Computed values

When Al6As5N (space group P31m) is calculated with HSE06 hybrid DFT (remark: doubtful: it includes the strain energy of another functional's geometry), the mixing energy relative to AlN and AlAs in the P63mc structure is 109.5 meV per atom.